When KYSe₂ (R3̄m, #166) is calculated with PBEsol, the theoretical direct band gap is 2.598 eV. We ran HSE06@PBE on GaAl₃Sb₄ (P3m1, #156) and found that its theoretical direct band gap is 1.067 eV.